Compound, System, Method, Remark, Energy relative to adsorbed H [eV]
interstitial H in the subsurface of Si-terminated TaSi2(10-12), "weakest-bound H at 9.8 atoms/nm² (10/cell), most stable site at 2.15–4.3 Å depth, others still adsorbed", RPBE on rescaled rev-vdW-DF2 geometries, "the same calculation in rev-vdW-DF2 missed its lab check on pure metals; reference state: metastable, as a structure with another adatom moved lies lower", 0.86